fluorinated monoclinic ZrO2(001) surface with 7.5 bridging F atoms per nm², surface Zr atom (bonded to 4 O and 2 F; 1.1 Å below the surface's top heavy atom; one of 4 alike) by r2SCAN ΔSCF on r2SCAN+rVV10 geometries (remark: its lab check passed, but had no case like this; its calibration, in a metal, may not carry over; less sure for a transition metal in a compound) => core-level Zr 3d5/2 binding energy (from the vacuum level, calibrated to one measured line) 187.94 eV